According to HSE06, Ag4 Hf3 W4 Zr1 (#107) (remark: doubtful: it includes the strain energy of another functional's geometry) has an energy of mixing ΔE$_{mix}$ (reference states: HfWAg and ZrWAg, both in space group P4/nmm) of 0.496 meV per atom.